{"compound": "Al2 As3 Ga2 P1", "space_group": "Fmm2, #42", "method": "PW91", "ΔE_mix vs. P-4m2 GaAlAs2 and P-4m2 GaAlP2 [meV/atom]": 3.782}